Computed values

transition-state theory on optB88-vdW//r²SCAN+rVV10 predicts that the reaction Hf(MeCp)2Me(OMe) → C14H19HfO* + H* (by C-H scission; Hf(MeCp)2Me(OMe) = methoxo(methyl)bis(methylcyclopentadienyl)hafnium) at a full inhibitor layer of pyridine (bound by pyridine → C5H4N* + ½ H2; 4.7 per nm²) on clean W(110) (1.48 nm² cell, gas at 10 Pa) (remark: not checked against measurements; a product has no bond to the surface, and might desorb; the inhibitors move aside, over an unknown barrier; with estimated vibrations) has a log10 of the reverse rate constant in s⁻¹ (250 °C) of -1.9.
PBEsol on r²SCAN geometries predicts that the coherent twin boundary with (111) as the twin plane in zinc telluride (ZnTe) [F-43m] (a rotation twin, under 3% tensile strain along the plane's normal, counting the work against that constant stress) has a step in an electron's potential energy across the fault (going towards the cation face) of -0.009 eV.
optB88-vdW//rev-vdW-DF2 gives the dissociation of adsorbed MoOBr into adsorbed MoBr and O on Mo(321) (remark: this method puts whole depositions too far uphill) a reaction energy (each species adsorbed separately) of -0.14 eV.
HSE gives interstitial Si in alpha-quartz silica [P3_221] (in its lowest form at each charge) (remark: not checked against measurements) a change in formation energy at a hydrostatic volume change of -1.5% (charge +2, Fermi level at the valence band top) of 60 meV, a change in formation energy at a hydrostatic volume change of +1.5% (charge +2, Fermi level at the valence band top) of -44 meV, a change in formation energy at -2% biaxial strain in the (001) plane (charge +2, Fermi level at the valence band top) of 187 meV, a change in formation energy at -1% strain under uniaxial stress along [100] in the most favourable orientation (charge +2, Fermi level at the valence band top) of -2 meV and a change in formation energy at +1% strain under uniaxial stress along [100] in the most favourable orientation (charge +2, Fermi level at the valence band top) of -71 meV.